Within r2SCAN, Nb3Hf on top of a-HfO2 (remark: a learned potential made the glass; this method failed a lab check: effective work function on HfO₂) is found to have a WF_eff of 3.700 eV.
crystalline Cr on top of a-ZrO2, with 2 O/nm² at the interface was studied in r2SCAN (remark: a learned potential made the glass; this method failed its lab check), where its WF_eff equals 3.836 eV.
HfLu on top of a-Al2O3 was studied in r2SCAN (remark: a learned potential made the glass; this method failed a lab check: effective work function on HfO₂), where its WF_eff equals 3.483 eV.
largely disordered AlCa on top of a-HfO2, with 7 O/nm² at the interface was studied in r2SCAN (remark: a learned potential made the glass; this method failed its lab check), where its WF_eff equals 3.322 eV.
Within r2SCAN, largely disordered Zn on top of a-Al2O3, with 7 O/nm² at the interface (remark: a learned potential made the glass; this method failed its lab check) is found to have a WF_eff of 4.736 eV.
Mo3Ir on amorphous ZrO2 was studied in r2SCAN (remark: a learned potential made the glass; this method failed a lab check: effective work function on HfO₂), where its WF_eff equals 4.043 eV.
crystalline W3Zr on top of a-ZrO2, with 4.5 O/nm² at the interface was studied in r2SCAN (remark: a learned potential made the glass; this method failed its lab check), where its WF_eff equals 3.634 eV.
Within r2SCAN, crystalline CuTc on top of a-HfO2, with 2 O/nm² at the interface (remark: a learned potential made the glass; this method failed its lab check) is found to have a WF_eff of 4.653 eV.